We ran LMBJ on CaYAsS in R3m and found that its theoretical band-gap energy is 0.96 eV.